Simulation summary

## Sc3WRe5 (space group R-3m, No. 166), species: Ag O2
DFT (r2SCAN) results
energy given off on taking up solid Ag: 0.41 eV per Ag atom
first-stage gravimetric Ag uptake capacity: 4.3 %
energy release (−ΔE) on reactive uptake of O2: 12.70 eV per molecule
gravimetric O2 uptake in the first step: 1.0 %